Calculations on Ti vacancy in Ba4PtTi2O10 (Cmce) (in the growth that favours it most) with r2SCAN with HSE06 band edges (remark: further charges may be stable) yield a formation energy at the VBM for charge state -4 of 9.20 eV.